Y4PtZn2Al (R-3m)
functional: DFT (r2SCAN)
electrons per atom (filled shells, Y 4d): 2.3
band centre from the Fermi level (filled shells, Y 4d): -2.17 eV
electrons per atom (filled shells, Pt 5d): 9.0
band centre from the Fermi level (filled shells, Pt 5d): -3.59 eV
electrons per atom (filled shells, Zn 3d): 9.9
band centre from the Fermi level (filled shells, Zn 3d): -7.40 eV

AgSO$_{4}$ (P-1)
functional: DFT (r2SCAN)
electrons per atom (filled shells, Ag 4d): 9.4
band centre from the valence band top (filled shells, Ag 4d): -2.83 eV
electrons per atom (filled shells, S 3p): 1.2
band centre from the valence band top (filled shells, S 3p): -6.79 eV
electrons per atom (filled shells, O 2p): 4.8
band centre from the valence band top (filled shells, O 2p): -3.66 eV